DFT results

compound, space group, method, remark, result
BaLaNaS3, Cmcm, EV93, -, hole effective mass mh* harmonically averaged over directions 1.636 m₀
K₄SeS₃, "P3m1, no. 156", DFT-r2SCAN, -, hole effective mass mh* harmonically averaged over directions 1.135 m₀; highest Gamma-point phonon wavenumber of the calculated cell 452.4 1/cm; ΔH_mix relative to KS (P63/mmc) and KSe (P63/mmc) 4.922 meV atom⁻¹
CsKTl₂O₂, "Cm, no. 8", DFT-PBEsol, doubtful, hole effective mass mh* harmonically averaged over directions 1.545 m₀
Na₂Al₂SSe₃, "C2, no. 5", r2SCAN+D3(BJ)-ATM, doubtful, hole effective mass mh* harmonically averaged over directions 1.541 m₀
ScAsS₃, "R3c, no. 161", BLYP, -, hole effective mass mh* harmonically averaged over directions 1.165 m₀
Sc₃AlO₆, "R3̄, no. 148", DFT-r2SCAN, -, hole effective mass mh* harmonically averaged over directions 2.017 m₀
Ge₂Bi₂STe₄, "R3m, no. 160", r2SCAN+rVV10, -, hole effective mass mh* harmonically averaged over directions 0.800 m₀
Cd₅S₂SeTe₂, "I4̄m2, no. 119", HLE17, doubtful, hole effective mass mh* harmonically averaged over directions 0.420 m₀
CuCdInS₃, "Cm, no. 8", HISS, doubtful, hole effective mass mh* harmonically averaged over directions 0.494 m₀
KAg₂VO₄, "I4̄2m, no. 121", r2SCAN+rVV10, doubtful: it relaxed to a cell whose proportions differ from the given one's by over 8%, hole effective mass mh* harmonically averaged over directions 1.031 m₀
GaPSiS, "P3m1, no. 156", r2SCAN+D3(BJ), -, hole effective mass mh* harmonically averaged over directions 0.438 m₀
CdSnO₃, "C2/m, no. 12", DFT-r2SCAN, doubtful, hole effective mass mh* harmonically averaged over directions 1.576 m₀